Calculations on Ru(CO)$_{2}$* dissociation to Ru(CO)* + CO* on CO-precovered Ru(0001) (7.9 CO nm⁻²) (in-plane cell area 1.02 nm²) with rev-vdW-DF2 (remark: the barrier may be too high, as the path starts above the reactants' lowest state) yield a length of the breaking Ru-C bond in the transition state of 3.26 Å, a magnitude of the TS imaginary frequency with the slab atoms held fixed of 132 cm^-1, a Bader charge on the adsorbate in the transition state (net) of -0.18 e and a ΔZPE‡ (forward) of -0.04 eV.